{"compound": "PtIn2", "space_group": "Fm-3m", "system": "Co substituting for Pt, 1 in 8", "method": "r2SCAN meta-GGA", "density of states within about 0.4 eV of the Fermi level [states/eV per atom]": 0.427}